[r²SCAN on r²SCAN+rVV10 geometries] (10-10) face of beta-Si3N4 bearing 4.5 NH2 and 4.5 NH species per square nanometre, surface N atom (bonded to 3 Si; 2.4 Å below the surface's top heavy atom; one of 12 alike): Bader charge of N (ground state) = -2.31 e, Bader charge of N (with the core hole, counting its charge) = -1.71 e
[r²SCAN] tetragonal Al3Ru2 [No. 139], N bound to the Ru vacancy, N next to 5 Al: Bader charge of N = -2.56 e, Bader volume of N = 14.9 Å³
[r²SCAN on r²SCAN+rVV10 geometries] NH2/H-terminated Si(100)-(2×1) (one of each per dimer, all NH2 on the same side of the dimer row), surface N atom (bonded to 2 H and Si, and to Si of the adsorbate; donating an H bond to N; level with the adsorbate-free surface's top heavy atom) beside intact adsorbed SiH2Cl2, coverage 0.85 per nm² (remark: at best metastable, as a reacted form is lower): Bader charge of N (ground state) = -1.70 e, Bader charge of N (with the core hole, counting its charge) = -1.47 e
[r²SCAN (VASP)] cubic Ge [No. 227], nitrogen replacing germanium at the intrinsic stacking fault on the (111) plane, charge +1: Bader charge of N (on the site nearest the fault plane) = -1.3 e, shortest N-Ge distance (on the site nearest the fault plane) = 2.120 Å, displacement of N off its site (on the site nearest the fault plane) = 0.03 Å, Bader charge of N (far from the fault) = -1.3 e, shortest N-Ge distance (far from the fault) = 2.137 Å, displacement of N off its site (far from the fault) = 0.00 Å